Computed values

With r2SCAN+rVV10, we obtain for the reaction C6H6O3P* + H* → PhPO3H2 at a full inhibitor layer of phenylphosphonic acid (bound by PhPO3H2 + OH* → PC6H6O3* + H2O; 3.4 per nm²) on amorphous SiO2 with 4.1 OH per nm² (1.45 nm² cell) (remark: this method missed its lab check on layers' densities and losses; one patch of a glass that a learned potential made; the slab has a lower form) a reaction energy to the adsorbed products of 2.26 eV, an energy change of reaction, with the gaseous product released from the surface of 3.72 eV and an E_des of the gaseous product of 1.46 eV.
With transition-state theory on optB88-vdW//r2SCAN+rVV10, we obtain for the reaction O-H* + SiHCl3 → O-SiHCl2* + HCl on amorphous Al2O3 with 7.2 OH per nm² (1.11 nm² cell, gas at 10 Pa) (remark: r2SCAN+rVV10 missed its lab check on sticking probabilities; a lower path may exist; an adduct forms first, over the path's highest saddle; includes a surface proton's move; one patch of a glass that a learned potential made; other bonds change too; the slab has a lower form) a lg(r_net / s⁻¹) per site, competing pathways excluded, T = 150 °C of 4.0, a lg(r_net / s⁻¹) per site, competing pathways excluded, T = 250 °C of 3.4, a lg(r_net / s⁻¹) per site, competing pathways excluded, T = 350 °C of 2.9 and a lg(r_net / s⁻¹) per site, competing pathways excluded, T = 450 °C of 2.5.
Calculations on the reaction N-H* + RuO4 → N-RuO3(OH)* (with one of the surface's N pulled off it and onto the Ru in the product's settled form) on aminated m-HfO₂(001) with 3.8 bridging NH₂/nm² and 3.8 bridging OH/nm² (1.06 nm² cell) with optB88-vdW//r2SCAN+rVV10 (remark: r2SCAN+rVV10 missed its lab check on barriers; includes a rearrangement of the surface; the slab has a lower form) yield an activation barrier from the adsorbed state of 1.60 eV.
Calculations on the reaction RuCpEt(CO)2 → Ru(C5H5)Et(CO)* + CO* (RuCpEt(CO)2 = dicarbonyl(cyclopentadienyl)(ethyl)ruthenium) at a full inhibitor layer of aniline (bound by aniline → C6H6N* + ½ H2; 4.5 per nm²) on clean TiN(100) (1.78 nm² cell, gas at 10 Pa) with transition-state theory on optB88-vdW//r2SCAN+rVV10 (remark: not checked against measurements; from a constrained structure, not a true saddle; with estimated vibrations) yield an activation energy for reaction out of the adsorbed state from the Arrhenius equation at 250 °C of 3.77 eV, a common logarithm of the forward reaction rate coefficient (per second, from the adsorbed state) at 250 °C of -24.4 and a base-10 logarithm of the reactive sticking coefficient, 250 °C of -37.6.
With transition-state theory on optB88-vdW//r2SCAN+rVV10, we obtain for the reaction MoO2Cl2 → MoOCl2* + O* on (2×1) oxygen-covered W(110) surface (½ ML in threefold sites) (1.13 nm² cell, gas at 10 Pa) (remark: r2SCAN+rVV10 missed its lab check on sticking probabilities; a bond of the adsorbed molecule is much longer than in the gas; a higher saddle may lie on the way; a structure isn't fully relaxed; the path was followed in a higher electronic state; the product can fall back, so it assumes a further step that takes 1 s; with estimated vibrations) a lg(r_net / s⁻¹) per site, competing pathways excluded, T = 150 °C of 2.8, a lg(r_net / s⁻¹) per site, competing pathways excluded, T = 250 °C of 2.4, a lg(r_net / s⁻¹) per site, competing pathways excluded, T = 350 °C of 2.1 and a lg(r_net / s⁻¹) per site, competing pathways excluded, T = 450 °C of 0.9.
Calculations on the reaction CoCp2 → Co(C5H5)* + C5H5* (CoCp2 = bis(cyclopentadienyl)cobalt) at a full inhibitor layer of bis(dimethylamino)dimethylsilane (bound by SiMe2(NMe2)2 → SiC6H17N2* + ½ H2; 1.9 per nm²) on clean Ru(0001) (1.57 nm² cell) with r2SCAN+rVV10 (remark: not checked against measurements; the inhibitors move aside, over an unknown barrier) yield a ΔE, separated reactants → adsorbed products of -0.20 eV.
With HSE06-D3(BJ)//r2SCAN+rVV10, we obtain for the reaction Ge-H* + MoO2Cl2 → Ge-MoO2Cl* + HCl on 2×1 reconstruction of the Si₀.₅Ge₀.₅ (100) surface terminated with one hydrogen per dimerized atom (1.22 nm² cell) (remark: r2SCAN+rVV10 missed its lab check on barriers; one random arrangement of the alloy) an activation barrier from the adsorbed state of 1.10 eV and an ETS − E(separated reactants) of 0.43 eV.
With transition-state theory on r2SCAN+rVV10, we obtain for tricarbonyl(trimethylenemethane)ruthenium adsorbed on a full inhibitor layer of aniline (bound by aniline → C6H6N* + ½ H2; 3.7 per nm²) on clean Cu(110) (1.08 nm² cell, gas at 10 Pa) (remark: not checked against measurements; with estimated vibrations) a log10 θ_mol,eq (fractional, non-reactive) at 250 °C of -8.2.
With r2SCAN+rVV10, we obtain for the reaction Ru(EtCp)2 → C14H17Ru* + H* (by C-H scission, and then H2O leaves to the gas; Ru(EtCp)2 = bis(ethylcyclopentadienyl)ruthenium) at a full inhibitor layer of (dimethylamino)trimethylsilane (bound by SiMe3(NMe2) + H* → SiC3H9* + C2H7N; 2.8 per nm²) on model of the native oxide film on cobalt, wurtzite CoO(0001) with bridging OH at a surface density of 5.7 nm⁻² (1.40 nm² cell) (remark: not checked against measurements) a ΔE, separated reactants → adsorbed products of 1.32 eV and an overall reaction energy, separated reactants to separated products of 2.23 eV.
With optB88-vdW//r2SCAN+rVV10, we obtain for the reaction MoOCl(μ-O)* + H2 → MoHO(μ-O)* + HCl on Si(100)-(2×1), with one H on each dimer atom, carrying the product of Si-H* + MoO2Cl2 → Si-MoO2Cl* + HCl (with one of its O inserted into a bond of the surface) (1.18 nm² cell) (remark: not checked against measurements; the precursor's own reaction is doubtful) an E_des of the gaseous product of 0.74 eV.
With rev-vdW-DF2//r2SCAN+rVV10, we obtain for bis(ethylbenzene)molybdenum adsorbed on clean distorted cubic-phase TaN(100) (1.54 nm² cell) (remark: not checked against measurements; a structure isn't fully relaxed; its electronic state is in doubt; the adsorbed molecule has a nearly broken bond; the ideal slab's distortion is peculiar to this cell) a molecular ΔE_ads (negative for binding) of -1.20 eV.
Calculations on the reaction N-H* + Hf(NMe2)4 → N-Hf(NMe2)3* + HNMe2 (Hf(NMe2)4 = tetrakis(dimethylamido)hafnium) at a full inhibitor layer of phenol (bound by phenol → C6H5O* + H*; 1.7 per nm²) on amorphous Si3N4 with 4.3 NH2 and 4.3 NH per nm² (1.16 nm² cell, gas at 10 Pa) with transition-state theory on ωB97M-V//r2SCAN+rVV10 (remark: not checked against measurements; its edge-sharing tetrahedra may be unusually reactive; one patch of a glass that a learned potential made; the slab has a lower form; with estimated vibrations) yield a lg(r_net / s⁻¹) per site, competing pathways excluded, T = 150 °C of -1.4, a lg(r_net / s⁻¹) per site, competing pathways excluded, T = 250 °C of -2.0 and a lg(r_net / s⁻¹) per site, competing pathways excluded, T = 350 °C of -2.5.